DFT results

1. TiMo3N4 (space group P63/mmc): HSE06 near-Fermi-level density of states (DOS, window half-width ≈ 0.4 eV) 0.381 states/eV per atom
2. Lu2ScHfN4 (space group Cmmm): HSE06 near-Fermi-level density of states (DOS, window half-width ≈ 0.4 eV) 0.128 states/eV per atom
3. Mn (space group Fm-3m), Fe_{Mn} defect, 1 in 27: SOGGA near-Fermi-level density of states (DOS, window half-width ≈ 0.4 eV) 1.479 states/eV per atom
4. ScRh3B4 (space group P63/m), Y substituting for Sc, 1 in 4: HSE06 near-Fermi-level density of states (DOS, window half-width ≈ 0.4 eV) 0.130 states/eV per atom
5. Mg2Y2Cu (space group C2/c), neutral Cu_{Y} defect, 30-atom cell: AM05 near-Fermi-level density of states (DOS, window half-width ≈ 0.4 eV) 0.851 states/eV per atom
6. Mn4AlGe (space group Pmc21), Sn_{Al} defect, 1 in 4: rev-vdW-DF2 (remark: doubtful: the cells may differ in a second way, such as a distortion that only some of them made, so their differences needn't come from the stated change) near-Fermi-level density of states (DOS, window half-width ≈ 0.4 eV) 0.881 states/eV per atom, spin polarization near the Fermi level -13.58 %, cell spin magnetic moment 46.13 μ_B, largest on-site spin moment 2.998 μ_B
7. PtAu2Cu3 (space group C2/m), neutral V_{Cu} defect (next to 6 Au, 4 Cu and 2 Pt), 36-atom cell: PBEsol near-Fermi-level density of states (DOS, window half-width ≈ 0.4 eV) 0.330 states/eV per atom
8. FePt2Ni (space group P4mm): r2SCAN near-Fermi-level density of states (DOS, window half-width ≈ 0.4 eV) 0.822 states/eV per atom, spin polarization near the Fermi level -49.54 %, largest on-site spin moment 3.275 μ_B